Computed values

Task: estimate the r2SCAN+D4 result for F₃HO₂P₂ (space group P2₁).
Answer: net spin moment 0.0 Bohr magnetons per atom

Q: What does PBEsol, quasi-harmonic to first order give for AlLiO₂ (space group I4̄2d)?
A: The direction-averaged linear CTE at 300 K from PBEsol is 10.2 10⁻⁶/K, the mode-averaged Grüneisen parameter at 300 K calculated with the PBEsol functional is 1.02, the coefficient of linear thermal expansion parallel to the a axis at 300 K calculated with PBEsol is 18.3 10⁻⁶/K, the CTE along b at 300 K (PBEsol) is 18.3 10⁻⁶/K and the PBEsol linear thermal expansion coefficient along the c axis at 300 K is -5.9 10⁻⁶/K.
When AlLiO2 (phase not stated) is measured, the linear thermal expansion coefficient is 12.4 10⁻⁶/K (298 to 1273 K). When AlLiO2 (γ, P41212) is measured, the linear thermal expansion coefficient is 15 10⁻⁶/K (single crystal, along c).